DFT results

Compound	Case	Theory	Remark	Result
reaction AlH3(N(CH3)3)* → AlH2(N(CH3)3)* + H* on Al/Co-terminated CoAl(110) precovered with 6.6 CO per nm²	0.91 nm² cell	harmonic transition-state theory on optB88-vdW//rev-vdW-DF2	the same calculation in rev-vdW-DF2 missed its lab check on clean surfaces' barriers; the saddle has no imaginary mode on a rigid slab; may be too fast, as any rise to the separated fragments isn't counted	log10 of the forward rate constant in s⁻¹ at 200 °C 2.9; log10 of the forward rate constant in s⁻¹ at 300 °C 4.6; log10 of the forward rate constant in s⁻¹ at 400 °C 5.8; decadic logarithm of the reactive sticking coefficient at 300 °C in the absence of blocking by the layer 0.0
decomposition Al(CH3CH(CH2)CH3)3(a) → Al(CH3CH(CH2)CH3)2(a) + CH3CH(CH2)CH3(a) on pre-covered Al/Ni-terminated NiAl(110), 6.1 Cl nm⁻²	1.64 nm² cell	harmonic transition-state theory on optB88-vdW//rev-vdW-DF2	the same calculation in rev-vdW-DF2 missed its lab check on clean surfaces' barriers; the layer rearranges into a higher form than its reference, and a lower one may exist; an adsorbed state may be short-lived; it may split as it lands; the saddle has no imaginary mode on a rigid slab; the search may have missed a lower arrangement of the layer; the saddle is mainly another motion than the bond's breaking; may be too fast, as any rise to the separated fragments isn't counted	log10 of the forward rate constant in s⁻¹ at 200 °C 7.4; log10 of the forward rate constant in s⁻¹ at 300 °C 8.2; log10 of the forward rate constant in s⁻¹ at 400 °C 8.8
reaction IrCp(CO)2* → IrCp(CO)* + CO* on Ir(111) precovered with 7.4 O per nm²	1.61 nm² cell	harmonic transition-state theory on optB88-vdW//rev-vdW-DF2	the same calculation in rev-vdW-DF2 missed its lab check on clean surfaces' barriers; may be too fast, as any rise to the separated fragments isn't counted	log10 of the forward rate constant in s⁻¹ at 200 °C 11.7; log10 of the forward rate constant in s⁻¹ at 300 °C 11.8; log10 of the forward rate constant in s⁻¹ at 400 °C 11.9; decadic logarithm of the reactive sticking coefficient at 300 °C in the absence of blocking by the layer 0.0
TiSi2(131) surface step Ti(CH3)Cl3(ad) → Ti(CH3)Cl2(ad) + Cl(ad) (Strukturbericht C54, Si/Ti-terminated, cell edges a < b < c)	-	harmonic transition-state theory on r2SCAN+rVV10//rev-vdW-DF2	the same calculation in rev-vdW-DF2 missed its lab check on barriers; the barrier may be too low, as DFT didn't follow the whole path; it probably has a faster way to split	log10 of the forward rate constant in s⁻¹ at 200 °C 11.6; log10 of the forward rate constant in s⁻¹ at 300 °C 11.8; log10 of the forward rate constant in s⁻¹ at 400 °C 12.0; log10 of the site-normalized backward rate constant in s⁻¹ at unit coverages, 300 °C 1.4; common logarithm of the reaction probability per molecule striking the surface from the gas at 300 °C 0.0
reaction Ru(CH2CHCH2)2(cod)* → Ru(cyclo[CCH2CH2CHCHCH2CH2CH])(CH2CHCH2)2* + H* on Ru(0001) precovered with 7.5 NH per nm²	1.59 nm² cell, cod: 1,5-cyclooctadiene	harmonic transition-state theory on RPBE//rev-vdW-DF2	the layer has a lower arrangement that the search missed; may be too fast, as any rise to the separated fragments isn't counted; the reactant is unbound in this method, so this means little	log10 of the forward rate constant in s⁻¹ at 200 °C -9.3; log10 of the forward rate constant in s⁻¹ at 300 °C -5.4; log10 of the forward rate constant in s⁻¹ at 400 °C -2.7
Al(CH3O)(CH3)2(ads) → Al(CH3)2(ads) + CH3O(ads) on Al-terminated ZrAl3-type ZrAl3(110)	-	harmonic transition-state theory on rev-vdW-DF2	this method missed its lab check on barriers	log10 of the forward rate constant in s⁻¹ at 200 °C 6.8; log10 of the forward rate constant in s⁻¹ at 300 °C 7.9; log10 of the forward rate constant in s⁻¹ at 400 °C 8.6; log10 of the site-normalized backward rate constant in s⁻¹ at unit coverages, 300 °C 8.9; common logarithm of the reaction probability per molecule striking the surface from the gas at 300 °C 0.0
surface reaction MoO2Br_ads → MoO2_ads + Br_ads on tetragonal MoSi2(110) terminated by both Mo and Si atoms	-	harmonic transition-state theory on RPBE//rev-vdW-DF2	no saddle, and the path may rise further	log10 of the forward rate constant in s⁻¹ at 200 °C 10.4; log10 of the forward rate constant in s⁻¹ at 300 °C 10.7; log10 of the forward rate constant in s⁻¹ at 400 °C 10.9; log10 of the site-normalized backward rate constant in s⁻¹ at unit coverages, 300 °C 10.7
AlI3(ads) → AlI2(ads) + I(ads) on θ-CuAl2(001) (Al termination, Cl precoverage 8.2 nm⁻²)	1.46 nm² cell	harmonic transition-state theory on r2SCAN+rVV10//rev-vdW-DF2	the same calculation in rev-vdW-DF2 missed its lab check on clean surfaces' barriers; the surface itself rearranges; the layer rearranges into a higher form than its reference, and a lower one may exist; may be too fast, as any rise to the separated fragments isn't counted	log10 of the forward rate constant in s⁻¹ at 200 °C 1.5; log10 of the forward rate constant in s⁻¹ at 300 °C 3.5; log10 of the forward rate constant in s⁻¹ at 400 °C 4.9
the reaction Si3H8* → SiH3SiH2SiH2* + H* on Si/Ti-terminated Ti5Si3(0001)	-	harmonic transition-state theory on r2SCAN+rVV10//rev-vdW-DF2	the same calculation in rev-vdW-DF2 missed its lab check on barriers; run without spin, with rev-vdW-DF2's change with spin added; the program warned about an electronic state; it probably has a faster way to split	log10 of the forward rate constant in s⁻¹ at 200 °C 9.3; log10 of the forward rate constant in s⁻¹ at 300 °C 9.8; log10 of the forward rate constant in s⁻¹ at 400 °C 10.2; common logarithm of the reaction probability per molecule striking the surface from the gas at 300 °C 0.0
reaction Sc(Me-amd)3* → Sc(CH3NC(CH3)NCH2)(Me-amd)2* + H* on Al/Sc-terminated Al3Sc(111) precovered with 10.3 Sc per nm²	2.03 nm² cell, Me-amd: N,N'-dimethylacetamidinate	harmonic transition-state theory on optB88-vdW//rev-vdW-DF2	the same calculation in rev-vdW-DF2 missed its lab check on clean surfaces' barriers; the surface itself rearranges; the barrier may be too high, as the path starts above the reactants' lowest state; may be too fast, as any rise to the separated fragments isn't counted	log10 of the forward rate constant in s⁻¹ at 200 °C 6.7; log10 of the forward rate constant in s⁻¹ at 300 °C 7.8; log10 of the forward rate constant in s⁻¹ at 400 °C 8.5
transfer of one hydrogen atom from SiH3CH3* to the surface, leaving SiH2CH3*, on Cl-modified NiSi(111) (Ni/Si-terminated, 6.9 preadsorbed Cl/nm²)	1.16 nm² cell	harmonic transition-state theory on RPBE//rev-vdW-DF2	the saddle has no imaginary mode on a rigid slab; the surface itself rearranges; the reactant is unbound in this method, so this means little	log10 of the forward rate constant in s⁻¹ at 200 °C 7.8; log10 of the forward rate constant in s⁻¹ at 300 °C 8.5; log10 of the forward rate constant in s⁻¹ at 400 °C 9.0
Al(C2H5)2I* dissociating to Al(C2H5)2* + I* on Al/Cu-terminated η2-CuAl(001) (b < c < a)	-	harmonic transition-state theory on r2SCAN+rVV10//rev-vdW-DF2	the same calculation in rev-vdW-DF2 missed its lab check on barriers; the saddle has no imaginary mode on a rigid slab	log10 of the forward rate constant in s⁻¹ at 200 °C 8.4; log10 of the forward rate constant in s⁻¹ at 300 °C 9.2; log10 of the forward rate constant in s⁻¹ at 400 °C 9.7; log10 of the site-normalized backward rate constant in s⁻¹ at unit coverages, 300 °C 10.0; common logarithm of the reaction probability per molecule striking the surface from the gas at 300 °C 0.0
transfer of one hydrogen atom from adsorbed Mo(NH2)(PF3) to the Mo/N-terminated β-Mo2N(001) surface to leave adsorbed Mo(NH)(PF3)	-	harmonic transition-state theory on r2SCAN+rVV10//rev-vdW-DF2	the same calculation in rev-vdW-DF2 missed its lab check on barriers	log10 of the forward rate constant in s⁻¹ at 200 °C 1.5; log10 of the forward rate constant in s⁻¹ at 300 °C 3.4; log10 of the forward rate constant in s⁻¹ at 400 °C 4.7
the reaction Co(CH2CHCH2)(CO)3* + O* → Co(CO)3* + CH2CHCH2O* on Co(0001)	-	harmonic transition-state theory on optB88-vdW//rev-vdW-DF2	the same calculation in rev-vdW-DF2 missed its lab check on barriers; a ligand is bound by another atom than usual; only an estimate, as no saddle converged	log10 of the forward rate constant in s⁻¹ at 200 °C, per site at unit coverages -3.4; log10 of the forward rate constant in s⁻¹ at 300 °C, per site at unit coverages -0.5; log10 of the forward rate constant in s⁻¹ at 400 °C, per site at unit coverages 1.6; log10 of the site-normalized backward rate constant in s⁻¹ at unit coverages, 300 °C 2.1
the reaction Rh(acac)(cod)* + O* → Rh(cod)* + CH3C(O)2CHC(CH3)O* on Rh(211)	acac: acetylacetonate, cod: 1,5-cyclooctadiene	harmonic transition-state theory on RPBE//rev-vdW-DF2	the path may rise further; a lower path, on which other bonds change too, may exist; the barrier may be far too high, as the path may not begin at the reactant's lowest pose; only an estimate, as no saddle converged	log10 of the forward rate constant in s⁻¹ at 200 °C, per site at unit coverages -3.7; log10 of the forward rate constant in s⁻¹ at 300 °C, per site at unit coverages -1.0; log10 of the forward rate constant in s⁻¹ at 400 °C, per site at unit coverages 0.9; log10 of the site-normalized backward rate constant in s⁻¹ at unit coverages, 300 °C 2.7
CH3CH(CH3)OH* → CH3C(CH3)OH* + H* on Pt(111)	-	harmonic transition-state theory on RPBE//rev-vdW-DF2	further bonds break past the saddle; the reactant is unbound in this method, so this means little	log10 of the forward rate constant in s⁻¹ at 200 °C 9.1; log10 of the forward rate constant in s⁻¹ at 300 °C 9.8; log10 of the forward rate constant in s⁻¹ at 400 °C 10.3